DFT results

- β-Ga<sub>2</sub>O<sub>3</sub>, calcium–lithium defect pair (Ca<sub>Ga</sub>–Li<sub>i</sub>), net charge 0, at the Ga lattice position having 6 O atoms 1.94 to 2.07 Å away: r2SCAN (remark: such values missed their lab check) initial-state O 1s binding-energy shift from the perfect crystal (one atom 0.6 Å from the defect's centre) -0.44 eV, initial-state O 1s binding-energy shift from the perfect crystal (one atom 2.4 Å from the defect's centre) -0.01 eV, initial-state O 1s binding-energy shift from the perfect crystal (one atom 2.5 Å from the defect's centre) -0.26 eV, initial-state O 1s binding-energy shift from the perfect crystal (one atom 2.7 Å from the defect's centre) -0.52 eV, initial-state O 1s binding-energy shift from the perfect crystal (one atom 3.0 Å from the defect's centre, the lower in value of 2 sorts there) 0.18 eV, initial-state O 1s binding-energy shift from the perfect crystal (one atom 3.0 Å from the defect's centre, the higher in value of 2 sorts there) 0.28 eV
- rhombohedral BaTiO3 (space group R3m), N on O's site: HSE06 distance from the N atom to its nearest neighbour, O (charge +5) 1.22 Å, displacement of the N atom from the lattice site (charge +5) 1.05 Å, distance from the N atom to its nearest neighbour, O (charge +4) 1.30 Å, displacement of the N atom from the lattice site (charge +4) 1.60 Å, distance from the N atom to its nearest neighbour, O (charge +3) 1.41 Å, displacement of the N atom from the lattice site (charge +3) 1.47 Å
- a free-standing (111) film of 6 cation layers cut from monoclinic (P21/c) ZrO2, bare, doped with 2 N for O and 1 O vacancy per 49 Å² cell, dopants in the middle layers: PBEsol on r2SCAN+rVV10 geometries (remark: not checked against measurements) solution energy (taking up NH3 and giving off H2O) 2.900 eV per N, magnitude of the change on doping in the vacuum-level step 0.01 eV
- breaking of the Ge-Si bond in a cluster model of SiGe, GeH(SiH<sub>3</sub>)<sub>2</sub>-SiH<sub>3</sub>, on reaction with NH<sub>2</sub>O⁻ in the aqueous phase, reactants plus 3 explicit H2O, etchant conc. 1 M, direct non-adduct route: PBE0-D3(BJ)/SMD//B3LYP-D4 (remark: this method missed its lab check; no saddle was found, so a constrained structure stands in for it; in ωB97M-V/SMD it lies below a neighboring minimum, so is no barrier from that side) Gibbs energy of the first transition state relative to the separated reactants (Ge-O forms and Ge-Si breaks, 25 °C) 120.2 kJ/mol
- initially bare Au(100), after adsorbing 5.9 S per nm², reaction 1/2 S2(g) → S(surface), 1.34 nm² cell: RPBE//r2SCAN+rVV10 (remark: r2SCAN+rVV10 missed its lab check; a rebuilt layer, which a real surface needn't reach) mean reaction energy (from zero up to this coverage) -0.80 eV, mean reaction energy (from 3.0 per nm² up to this coverage) -0.75 eV
- O penetration into Ru(10-11), O coverage 10.6 nm⁻² (7 per cell), least strongly bound atom, lowest-energy subsurface site at depth ≤ 2.15 Å → lowest-energy site at depth 2.15–4.3 Å, others stay on the surface: RPBE on rescaled rev-vdW-DF2 geometries (remark: not checked against measurements; a host atom moved far off its site) overall barrier (without zero-point energy) 1.95 eV
- 4H-SiC (space group P63mc), vanadium (V, which isn't a vacancy) on Si's site next to interstitial C, 4H polytype, charge 0, spin 1/2, on the quasi-cubic site of Si, about Cs symmetry, nucleus: Si with 4 C at 1.86 to 1.90 Å, 2.96 Å from the atom with the most spin, mean of 2 alike: HSE06 (remark: the isotropic part lacks core polarization) isotropic ²⁹Si hyperfine coupling a -31.0 MHz, axial ²⁹Si hyperfine coupling b (A∥ = a + 2b) -2.14 MHz
- Ni substituting for Al at the (112)[1-10] symmetric tilt grain boundary in θ-CuAl2, 1.21 solute atoms per nm²: RPBE (remark: not checked against measurements; may include another fault beside the boundary; a lower structure may exist) segregation energy from the same sort of site in bulk CuAl2 (negative if bound) (most stable site) -0.96 eV
- ordered In<sub>0.5</sub>Ga<sub>0.5</sub>As, recoiling As atom, zinc blende with CuAu ordering, recoil atom bonded to 2 Ga and 2 In, 144-atom cell, T = 0 K, recoil about 3° off [-1-1-1], 2° away from the closest nearest-neighbour bond direction, passing 0.1 Å from the In atom 2.6 Å ahead, one MD trajectory, recoil energy 11.9 eV: RPBE on r2SCAN geometries (remark: not checked against measurements) potential energy over the perfect crystal's (at the trajectory's highest frame) 8.69 eV
- ordered Hf<sub>0.5</sub>Zr<sub>0.5</sub>O<sub>2</sub> (space group #7), carbon–nitrogen defect pair (C<sub>O</sub>–N<sub>O</sub>), polar orthorhombic phase, Hf and Zr in alternate (001) planes, charge +3, at a 4-fold site of O and a 3-fold site of O, C1 symmetry, local vibrational mode: the highest of 3, shared by the defect's C and N: HSE06 at r2SCAN's lattice (remark: its lab check passed, but had no case like this; the structure may be metastable in r2SCAN) harmonic wavenumber 1457 cm-1
- C diffusion along the Σ5 (210)[001] symmetric tilt grain boundary in fcc Cu: RPBE (remark: the same calculation in r2SCAN missed its lab check) migration barrier of the interstitial C (along [001]) 0.46 eV, migration barrier of the interstitial C (along [1-20]) 0.71 eV
- free-standing fluorite (Fm-3m) CeO<sub>2</sub>(110) slab with 8 cation layers, under +2% biaxial strain, clean surfaces: r2SCAN+rVV10 (remark: not checked against measurements) surface energy (mean of both faces, relative to the equally strained crystal) 1.43 J/m², energy relative to the bulk cubic (fluorite, Fm-3m) phase without strain 512.6 meV per cation, energy of the equally strained crystal that it was cut from relative to the bulk cubic (fluorite, Fm-3m) phase without strain 28.9 meV per cation, magnitude of the difference between its faces' vacuum levels 0.00 eV
- a-InGaZnO<sub>4</sub> surface at a coverage of 6.9 OH/nm², band of the bend of OH bonded to Ga and In (the lower in wavenumber of 2 such; one mode per cell) at the reacting site after the step O-H* + Si(OEt)4 → O-Si(OEt)3* + EtOH, cell area 1.2 nm²: PBEsol (remark: not checked against measurements; one small patch, and a learned potential made the glass; the product may have lower forms; less sure, as it couples to atoms that were held) infrared intensity (per cell, field normal to the surface) 16 km/mol
- C vacancy near the interface of nitridated SiO<sub>2</sub> with the polar faces of 4H-SiC, 3.2 Å into the 4H-SiC from interface 2, the C face, (000-1), of 4H-SiC against nitrided SiO2, at a site bonded to 4 Si: r2SCAN (remark: one site in one model; includes a wider rearrangement of the stack; the carrier is trapped on other atoms nearby; involves a charge that breaks a bond of the interface's own; not converged with the cell's size; the same calculation in HSE06 missed its lab check) effective correlation energy U (charge +1) 0.39 eV
- Si2H6 adsorbed on Si-terminated CoSi2(111) precovered with 3.4 acac per nm², 1.49 nm² cell, acac: acetylacetonate: rev-vdW-DF2 (remark: this method missed its lab check on clean surfaces; the layer has a lower arrangement that the search missed; the clean surface's cell may differ in width) change in adsorption energy from the clean surface (positive if weaker) 0.08 eV
- a free-standing (100) film of 8 cation layers cut from tetragonal (P42/nmc) HfO2, indexed on a 3.6 × 3.6 × 5.2 Å cell, 2×1 cell, bare: LDA on r2SCAN+rVV10 geometries (remark: not checked against measurements; it may have no barrier to the lower form; only metastable) surface energy (mean of both faces) 2.00 J/m², energy relative to the bulk monoclinic (P21/c) phase 688.0 meV per cation, magnitude of the difference between its faces' vacuum levels 1.50 eV